First-principles data

orthorhombic TiSiO4 (titanium orthosilicate) (Pmma) by PBE (remark: without LO-TO splitting) -> highest zone-center phonon frequency 1128 cm⁻¹